Calculated properties

- ordered K0.75Li0.25Ge in Pnma: DFT-r2SCAN V/N 29.8 Å³ per atom
- VCr3Ni3 in I4mm: DFT-r2SCAN V/N 12.0 Å³ per atom